MnNiSe₂S₂ (space group Cm) by r2SCAN+rVV10 → density of states within about 0.4 eV of the Fermi level 0.381 states/eV per atom, spin polarisation near the Fermi level -12.47 %, largest spin moment on one atom 3.056 μB
SnGe₂Se₂Te(100) surface (space group Cmc2₁), 8.7 Å film by N12-SX → theoretical smallest direct gap 1.256 eV
Ag2AuVTe4 (space group P-42m) by LDA → volume 28.7 Å³ per atom
TiTaC (space group R3m), Hf substituting for Ta (site 1 of 2), 1 in 8 by HSE06 → substitution energy -0.03 eV
Zr5Rh2Pt (space group Fmmm), neutral B interstitial, 32-atom cell by MS-PBEl → density of states within about 0.4 eV of the Fermi level 1.052 states/eV per atom
A15 V3Au (space group Pm-3n), Rh substituting for V, 1 in 24 by r2SCAN+SOC → density of states within about 0.4 eV of the Fermi level 1.256 states/eV per atom
Y₃NiIn₂Ga₃ (space group P-62m) by r2SCAN → lattice constant a 7.131 Å, lattice constant c 4.328 Å, density 6.658 g/cm³, mean distance to the nearest neighbour 2.741 Å, shortest distance between two atoms 2.689 Å
NiNb₂S₄Se₂ (space group C2/m), two-dimensional structure, 1 layer by r2SCAN (remark: doubtful: it includes the strain energy of another functional's geometry) → formation energy -0.91 eV per atom